Compound, Symmetry, Theory, Result
AuBa6N3, P21/m, r2SCAN+rVV10, states at the Fermi level per eV per atom of its element (Ba 5d) 0.32; states at the Fermi level per eV per atom of its element (Au 5d) 0.013; states at the Fermi level per eV per atom of its element (N 2p) 0.11
ScTiCu, P4/nmm, DFT (r2SCAN), field gradient Vzz (Sc) -3.01 ×10²¹ V/m²; field gradient's asymmetry (Sc) 0.00; quadrupole coupling size (Sc) 16.0 MHz; highest NQR line (Sc) 3.43 MHz; field gradient Vzz (Ti) 2.49 ×10²¹ V/m²; field gradient's asymmetry (Ti) 0.00
Sm3InS6, Pnnm, r2SCAN shifted to the HSE06 gap, refractive index at long wavelengths 2.67; electronic permittivity 7.12; refractive index at 589 nm 2.91; birefringence at long wavelengths 0.068; birefringence at 589 nm 0.138; onset of direct absorption at 1 per μm 2.32 eV
AgCu2MnSe4, I-42m, DFT (r2SCAN), shear modulus 10.9 GPa; Young's modulus 31.0 GPa; Poisson ratio 0.42; density 5.64 g/cm³; hydrostatic bulk modulus 61.1 GPa; universal anisotropy index 0.86
AcCs2O12Pu3, C2/m, r2SCAN+U, nearest neighbours (Pu–O) 1.80 Å; nearest neighbours (Ac–O) 2.65 Å; nearest neighbours (Cs–O) 2.92 Å
Ag2Br6Sb, Pnnm, r2SCAN+rVV10, colour CIELAB (L*) 47; colour CIELAB (a*) 1; colour CIELAB (b*) -4; colour CIELAB (C*) 4
C16H12ClN3S, P-1, r2SCAN+rVV10 shifted to the HSE06 gap, theoretical onset above band gap 0.00 eV; onset of direct absorption at 10 per μm 2.89 eV; direct absorption at 589 nm 0.00 per μm; efficiency of an ideal solar cell 0.5 μm thick by direct absorption 5.9 %
MnS2Zn, P3m1, DFT (r2SCAN), log moment slope with log volume 0.19; hydrostatic bulk modulus 68.0 GPa
CeCs2LaS4, P2/m, r2SCAN+rVV10, theoretical band gap 0.71 eV
Al2Ga3Mg, Cmmm, DFT (r2SCAN), elastic constant (C44) 22.0 GPa; elastic constant (C55) 13.5 GPa; elastic constant (C66) 17.0 GPa
K3PuO4(OH)2·2H2O, P21/c, r2SCAN+U, "electrons per atom (filled shells, K 3p) 6.0; band centre from the valence band top (filled shells, K 3p) -11.64 eV; electrons per atom (filled shells, Pu 6d) 1.7; band centre from the valence band top (filled shells, Pu 6d) -2.96 eV; electrons per atom (filled shells, Pu 5f) 4.8; band centre from the valence band top (filled shells, Pu 5f) -1.51 eV"
TiNiPtGa, I-4m2, DFT (r2SCAN), mean Bader charge (Ti) 1.49 e; mean Bader charge (Ni) -0.25 e; mean Bader charge (Pt) -1.49 e; mean Bader charge (Ga) 0.25 e